clean GaN(10-10), C atom (bonded to O and Co) of intact adsorbed CoCp(CO)2, adsorption density 1.01 nm⁻²
functional: HSE06 ΔSCF on r2SCAN+rVV10 geometries
remark: not checked against measurements; less sure, as electrons probably drifted into a level that the hole pulls down
core-level C 1s binding-energy shift (relative to C bonded to O and Co in gaseous CoCp(CO)2): -0.84 eV

clean (0001) surface of ruthenium, C atom (in C14H17Ru; bonded to 2 H and C, and to 2 Ru of the surface) of the adsorbed product of the step Ru(EtCp)2 → C14H17Ru* + H* (Ru(EtCp)2 dissociates at a C-H bond of an ethyl's CH3), adsorption density 0.99 nm⁻²
functional: PBEsol ΔSCF on r2SCAN+rVV10 geometries
remark: not checked against measurements; the product may have lower forms
core-level C 1s binding-energy shift (relative to C bonded to H, 2 C and Ru in gaseous Ru(EtCp)2, the lower in binding energy of 2 such, after adding the adsorbate-free surface's work function): -0.34 eV

clean (111) surface of aluminum, C atom (bonded to 2 C and O, and to Al of the surface) of intact adsorbed hexafluoroacetylacetone (enol), adsorption density 0.91 nm⁻²
functional: PBEsol ΔSCF on r2SCAN+rVV10 geometries
remark: not checked against measurements
core-level C 1s binding-energy shift (relative to C bonded to O and 2 C in gaseous Hhfac, 1.31, 1.36 and 1.52 Å from its heavy neighbours, after adding the adsorbate-free surface's work function): -3.92 eV

distorted cubic TaN(100) without adsorbates, C atom (bonded to H, 2 C and Ru; one of 6 alike) of intact adsorbed Ru(EtCp)2, adsorption density 0.65 nm⁻²
functional: r2SCAN ΔSCF on r2SCAN+rVV10 geometries
remark: not checked against measurements; the thin slab distorts; the surface is metastable, as it has a lower form; a lower magnetic state wasn't used; partly dissociated, with a bond stretched by over 18%; the slab is probably too thin, so it may be 0.4 eV off; a bond of the surface opens; a charge-transfer final state, so the main line may lie higher
core-level C 1s binding-energy shift (relative to C bonded to H, 2 C and Ru in gaseous Ru(EtCp)2, a mean over 6 such atoms, after adding the adsorbate-free surface's work function): -1.89 eV
final-state (screening) part of the C 1s shift (relative to C bonded to H, 2 C and Ru in gaseous Ru(EtCp)2, a mean over 6 such atoms, after adding the adsorbate-free surface's work function): -1.94 eV

nitrided SiO$_{2}$ on the 4H-SiC{0001} faces, C atom (bonded to 4 Si at 1.89 to 1.90 Å; 3.2 Å from the defect's centre; 3.2 Å into the 4H-SiC from the interface at the C face (000-1) of 4H-SiC) at interstitial H (charge +1; 2.3 Å into the 4H-SiC from the interface at the C face (000-1) of 4H-SiC) in a stack
functional: r2SCAN ΔSCF on HSE06 geometries
remark: atoms' shifts narrowly missed their lab check; one small model of the interface
ΔBE (C 1s, same atom, with defect minus without): 0.27 eV

ZrO$_{2}$(-111) (monoclinic, hydroxylated, bridging OH at 4.5 nm⁻²), C atom (bonded to 2 C and S) of intact adsorbed PhSH, adsorption density 0.75 nm⁻²
functional: PBEsol ΔSCF on r2SCAN+rVV10 geometries
remark: not checked against measurements; at best metastable, as a reacted form is lower
core-level C 1s binding-energy shift (relative to C bonded to 2 C and S in gaseous PhSH): -0.70 eV

OH-terminated α-cristobalite SiO$_{2}$(101) bearing 4.9 single Si–OH groups per square nanometer, C atom (in C4H13N2Zr; bonded to 3 H and N; C-N 1.45 Å; one of 3 alike) of the adsorbed product of the step O-Zr(NMe2)3* → O-ZrH(NMe2)2* + MeN=CH2 (earlier: Zr(NMe2)4 binds at O-H and loses NMe2 as HNMe2), adsorption density 0.61 nm⁻²
functional: HSE06 ΔSCF on r2SCAN+rVV10 geometries
remark: not checked against measurements; the product may have lower forms
C 1s core-level binding-energy shift relative to C bonded to 3 H and N in gaseous Zr(NMe2)4, averaged over 8 such atoms: -0.04 eV

h-BN (P63/mmc), C on B's site next to a vacancy of N, at the measured lattice, charge -2, atom: C with 2 B at 1.48 to 1.55 Å and 1 N at 1.85 Å, part of the defect
functional: PBEsol ΔSCF on r2SCAN geometries
remark: such values missed their lab check
C 1s BE shift referenced to the carbon-on-nitrogen defect with charge -1: 1.84 eV

clean (111) surface of platinum, C atom (in C6H18N3Ti; bonded to 3 H and N; one of 6 alike) of the adsorbed product of the step Ti(NMe2)4 → Ti(NMe2)3* + NMe2*, adsorption density 0.94 nm⁻²
functional: r2SCAN ΔSCF on r2SCAN+rVV10 geometries
remark: not checked against measurements; the program warned about the relaxation's electronic state; the product may have lower forms
core-level C 1s binding-energy shift (relative to C bonded to 3 H and N in gaseous Ti(NMe2)4, a mean over 8 such atoms, after adding the adsorbate-free surface's work function): 0.20 eV
initial-state part of the C 1s shift (relative to C bonded to 3 H and N in gaseous Ti(NMe2)4, a mean over 8 such atoms, after adding the adsorbate-free surface's work function): 2.34 eV
final-state (screening) part of the C 1s shift (relative to C bonded to 3 H and N in gaseous Ti(NMe2)4, a mean over 8 such atoms, after adding the adsorbate-free surface's work function): -2.14 eV

bare amorphous Al2O3, C atom (bonded to 3 H and Al, and to Al of the surface) of intact adsorbed AlMe3, coverage 0.90 per nm²
functional: HSE06 ΔSCF on r2SCAN+rVV10 geometries
remark: not checked against measurements; one small patch, and a learned potential made the glass; at best metastable, as a reacted form is lower
C 1s CLS (reference: C bonded to 3 H and Al in TMAl gas): 0.49 eV

Mo(110) with half a monolayer of O adsorbed at three-fold hollows in a (2×1) pattern, C atom (bonded to 2 H and 2 C; one of 2 alike) of intact adsorbed butanal, adsorption density 0.89 nm⁻²
functional: r2SCAN ΔSCF on r2SCAN+rVV10 geometries
remark: not checked against measurements
core-level C 1s binding-energy shift (relative to C bonded to 2 H and 2 C in gaseous butanal, a mean over 2 such atoms, after adding the adsorbate-free surface's work function): -1.56 eV
initial-state part of the C 1s shift (relative to C bonded to 2 H and 2 C in gaseous butanal, a mean over 2 such atoms, after adding the adsorbate-free surface's work function): 0.33 eV
final-state (screening) part of the C 1s shift (relative to C bonded to 2 H and 2 C in gaseous butanal, a mean over 2 such atoms, after adding the adsorbate-free surface's work function): -1.89 eV

2×1-reconstructed Si(100) slab with both atoms of every dimer singly F-terminated, C atom (in C2H5O; bonded to 2 H, O and C) of reacted Si(OEt)4 (split into C6H15FO3Si (with F from the slab, with no bond to the surface) and C2H5O (on Si)), adsorption density 0.85 nm⁻²
functional: HSE06 ΔSCF on r2SCAN+rVV10 geometries
remark: not checked against measurements; other products may be lower
ΔE$_{B}$ C 1s (ref. C bonded to 2 H, O and C in gaseous TEOS): -0.21 eV

bare MgO(100), C atom (in C4F5; bonded to 2 F and C) of reacted hexafluorobutadiene (split into C4F5 (on Mg and O) and F (on Mg)), coverage 0.71 per nm²
functional: PBEsol ΔSCF on r2SCAN+rVV10 geometries
remark: not checked against measurements; other products may be lower; less sure, as electrons probably drifted into a level that the hole pulls down
ΔE$_{B}$(C 1s) relative to C coordinated by 2 F and one C in C$_{4}$F$_{6}$ gas: -1.71 eV

hydroxylated (010) face of beta-Ga$_{2}$O$_{3}$ bearing 5.8 terminal and 5.8 bridging OH groups per square nanometer, C atom (in C6H18HfN3; bonded to 3 H and N; one of 6 alike) of the adsorbed product of the step O-H* + Hf(NMe2)4 → O-Hf(NMe2)3* + HNMe2, adsorption density 0.73 nm⁻²
functional: PBEsol ΔSCF on r2SCAN+rVV10 geometries
remark: not checked against measurements; the product may have lower forms
core-level shift of C 1s, referenced to C bonded to 3 H and N in isolated Hf(NMe2)4, mean of 8 such atoms: -0.86 eV

TiN(111) slab capped by a complete layer of NH in place of the next N plane, C atom (in C6H18HfN3; bonded to 3 H and N; one of 6 alike) of the adsorbed product of the step N-H* + Hf(NMe2)4 → N-Hf(NMe2)3* + HNMe2, adsorption density 1.08 nm⁻²
functional: PBEsol ΔSCF on r2SCAN+rVV10 geometries
remark: not checked against measurements; an idealized termination; the product may have lower forms; the hole is probably overscreened in this small cell
core-level C 1s binding-energy shift (relative to C bonded to 3 H and N in gaseous Hf(NMe2)4, a mean over 8 such atoms, after adding the adsorbate-free surface's work function): -2.57 eV

4H-carborundum, Ti substituting for Si adjacent to N substituting for C (TiSi–NC), 4H polytype, charge +1, on the C site with 4 Si at 1.88 to 1.90 Å and the Si site with 4 C at 1.88 to 1.89 Å, atom: C with 3 Si at 1.87 to 1.88 Å and 1 Ti at 1.98 Å, 2.0 Å from the defect
functional: HSE06 ΔSCF on r2SCAN geometries
remark: such values missed their lab check
C 1s BE shift referenced to the same crystallographic site in the pristine host: 0.04 eV
C 1s XPS chemical shift vs. the mean of all carbon sites in the defect-free crystal: 0.01 eV

hydroxylated cubic bixbyite In$_{2}$O$_{3}$(111) (3.4 bridging OH/nm²), C atom (in CH4InO; bonded to 3 H and In) of the adsorbed product of the step O-InMe2* + H2O → O-InMe(OH)* + CH4 (earlier: InMe3 binds at O-H and loses Me as CH4), adsorption density 0.56 nm⁻²
functional: PBEsol ΔSCF on r2SCAN+rVV10 geometries
remark: not checked against measurements; the product may have lower forms
C 1s CLS (ref.: C bonded to 3 H and In in InMe3 gas): -0.66 eV

hydroxylated anatase TiO$_{2}$(001) surface (4.7 terminal OH/nm²), C atom (in C4H8O; bonded to 2 H and 2 C; one of 2 alike) of reacted butanal (turned into C4H9O2 (with OH from the slab, on Ti)), adsorption density 0.78 nm⁻²
functional: PBEsol ΔSCF on r2SCAN+rVV10 geometries
remark: not checked against measurements; the real surface's full reconstruction is left out; other products may be lower
core-level C 1s binding-energy shift (relative to C bonded to 2 H and 2 C in gaseous butanal, a mean over 2 such atoms): -1.02 eV

fluorinated bixbyite Y2O3(111), with 3.1 bridging F per nm², C atom (in C2H5S; bonded to 2 H, C and S) of reacted EtSH (split into C2H5S (on Y) and H (on O)), coverage 0.52 per nm²
functional: HSE06 ΔSCF on r2SCAN+rVV10 geometries
remark: not checked against measurements; other products may be lower
C 1s binding energy shift referenced to C bonded to 2 H, C and S in gaseous ethanethiol: -1.52 eV

clean Cu$_{2}$O(111), C atom (in C8H21N2Si; bonded to N and 3 C; one of 2 alike) of reacted SiH2(NHtBu)2 (split into C8H21N2Si (on Cu and O) and OH (with O from the slab, with no bond to the surface)), adsorption density 0.81 nm⁻²
functional: PBEsol ΔSCF on r2SCAN+rVV10 geometries
remark: not checked against measurements; another termination may be more stable; the surface is metastable, as it has a lower form; includes a rearrangement of the slab; other products may be lower
core-level C 1s binding-energy shift (relative to C bonded to N and 3 C in gaseous SiH2(NHtBu)2): 0.10 eV

bare Ge(100) slab with p(2×2) dimer buckling, C atom (bonded to H and 2 C; one of 3 alike) of intact adsorbed pyridine, adsorption density 0.78 nm⁻²
functional: HSE06 ΔSCF on r2SCAN+rVV10 geometries
remark: not checked against measurements; less sure, as electrons probably drifted into a level that the hole pulls down
C 1s core-level shift relative to C bonded to H and 2 C in gas-phase pyridine, averaged over 3 such atoms: -0.39 eV

pristine (010) facet of Pnma NiSi (smallest lattice constant b), C atom (bonded to H and 2 C; one of 2 alike) of intact adsorbed Pt(MeCp)Me3, adsorption density 0.89 nm⁻²
functional: r2SCAN ΔSCF on r2SCAN+rVV10 geometries
remark: not checked against measurements; the thin slab distorts; the surface is metastable, as it has a lower form; partly dissociated, with a bond stretched by over 18%; at best metastable, as a reacted form is lower
core-level C 1s binding-energy shift (relative to C bonded to H, 2 C and Pt in gaseous Pt(MeCp)Me3, C-C 1.43 Å, C-Pt 2.33 Å, after adding the adsorbate-free surface's work function): -1.31 eV
initial-state part of the C 1s shift (relative to C bonded to H, 2 C and Pt in gaseous Pt(MeCp)Me3, C-C 1.43 Å, C-Pt 2.33 Å, after adding the adsorbate-free surface's work function): 0.79 eV
final-state (screening) part of the C 1s shift (relative to C bonded to H, 2 C and Pt in gaseous Pt(MeCp)Me3, C-C 1.43 Å, C-Pt 2.33 Å, after adding the adsorbate-free surface's work function): -2.10 eV

clean (-111)-oriented monoclinic HfO$_{2}$ surface, C atom (in C2F3O2; bonded to 3 F and C) of reacted CF3COOH (split into C2F3O2 (on Hf) and H (on O)), adsorption density 0.76 nm⁻²
functional: HSE06 ΔSCF on r2SCAN+rVV10 geometries
remark: not checked against measurements; other products may be lower
ΔE$_{B}$(C 1s) relative to C coordinated by 3 F and one C in CF$_{3}$COOH gas: -1.57 eV

W(110), with half a layer of O in threefold hollows (2×1), C atom (in CH2O; bonded to H and O, and to W of the surface) of reacted HCOOH (split into CH2O (on W) and O (on W)), coverage 0.88 per nm²
functional: PBEsol ΔSCF on r2SCAN+rVV10 geometries
remark: not checked against measurements; other products may be lower
E$_{B}$(C 1s) + φ(adsorbate-free surface) − E$_{B}$(C 1s of gaseous HCOOH, site bonded to H and 2 O): -5.96 eV

clean (0001) surface of cobalt, C atom (bonded to 3 H and C) of intact adsorbed BuNH2, adsorption density 1.19 nm⁻²
functional: PBEsol ΔSCF on r2SCAN+rVV10 geometries
remark: not checked against measurements; the hole is probably overscreened in this small cell
core-level C 1s binding-energy shift (relative to C bonded to 3 H and C in gaseous BuNH2, after adding the adsorbate-free surface's work function): -0.77 eV

clean, dimerized Si$_{0.5}$Ge$_{0.5}$(100) with p(2x2) dimer buckling, C atom (bonded to 3 F and C; one of 2 alike) of intact adsorbed hexafluoroacetylacetone (enol), adsorption density 0.82 nm⁻²
functional: PBEsol ΔSCF on r2SCAN+rVV10 geometries
remark: not checked against measurements; one random arrangement of the alloy; less sure, as electrons probably drifted into a level that the hole pulls down
C 1s chemical shift relative to C bonded to 3 F and C in gas-phase Hhfac, mean of 2 such atoms: -2.16 eV

clean GaAs(110), C atom (in C6H14N; bonded to H, N and 2 C; one of 2 alike) of the adsorbed product of the step SiH3(NiPr2) → SiH3* + NiPr2*, adsorption density 0.74 nm⁻²
functional: PBEsol ΔSCF on r2SCAN+rVV10 geometries
remark: not checked against measurements; the product may have lower forms
core-level C 1s binding-energy shift (relative to C bonded to H, N and 2 C in gaseous SiH3(NiPr2)): -1.58 eV

clean AlN(10-10), C atom (in C4F3; bonded to F and 2 C) of reacted hexafluorobutadiene (split into 3 × F (on Al) and C4F3 (on Al and N)), adsorption density 1.08 nm⁻²
functional: HSE06 ΔSCF on r2SCAN+rVV10 geometries
remark: not checked against measurements; other products may be lower
shift in C 1s binding energy relative to the C with 2 C and F neighbours in gaseous C$_{4}$F$_{6}$: -3.10 eV

beta-Si$_{3}$N$_{4}$ (0001) (clean surface), C atom (bonded to 2 H, N and C; C-N 1.46 Å, C-C 1.53 Å; one of 3 alike) of intact adsorbed Hf(NEtMe)4, adsorption density 0.67 nm⁻²
functional: r2SCAN ΔSCF on r2SCAN+rVV10 geometries
remark: not checked against measurements; the surface is metastable, as it has a lower form; partly dissociated, with a bond stretched by over 18%
shift in C 1s core binding energy relative to carbon attached to 2 H, N and another C in Hf(NMeEt)4 gas: 0.43 eV
initial-state component of the C 1s CLS relative to C bonded to 2 H, N and C in gaseous TEMAH: 1.43 eV
final-state relaxation contribution to the C 1s XPS shift relative to C bonded to 2 H, N and C in the gas-phase Hf(NEtMe)4 molecule: -1.00 eV

clean (111) surface of palladium, C atom (bonded to O and 2 C, and to Pd of the surface; C-O 1.34 Å, C-C 1.43 to 1.49 Å, C-surface Pd 2.23 Å) of intact adsorbed acetylacetone (enol), adsorption density 0.95 nm⁻²
functional: PBEsol ΔSCF on r2SCAN+rVV10 geometries
remark: not checked against measurements
core-level C 1s binding-energy shift (relative to C bonded to O and 2 C in gaseous Hacac, 1.31, 1.38 and 1.49 Å from its heavy neighbours, after adding the adsorbate-free surface's work function): -1.59 eV

hydroxylated rutile SnO$_{2}$(110) with 4.7 terminal and 4.7 bridging OH per nm², C atom (in C2H5O; bonded to 2 H, O and C) of the adsorbed product of the step OH* + EtOH → OEt* + H2O, adsorption density 0.78 nm⁻²
functional: HSE06 ΔSCF on r2SCAN+rVV10 geometries
remark: not checked against measurements; the product may have lower forms
C 1s core-level shift (CLS) vs. gas-phase EtOH C bonded to 2 H, O and C: -1.32 eV

clean (110) surface of tantalum, C atom (in C8H13Pt; bonded to 3 H and Pt, and to 2 Ta of the surface) of reacted Pt(MeCp)Me3 (split into C8H13Pt (on Ta) and CH3 (on Ta)), adsorption density 0.81 nm⁻²
functional: PBEsol ΔSCF on r2SCAN+rVV10 geometries
remark: not checked against measurements; other products may be lower
C 1s XPS chemical shift vs. C bonded to 3 H and Pt in gas-phase (MeCp)PtMe3 (adsorbate-free surface work function added): -0.36 eV